Ca2O6SnZr [Pmm2, #25], on the lattice of Pb2ZrSnO6 | HISS | calculated smallest direct gap: 5.559 eV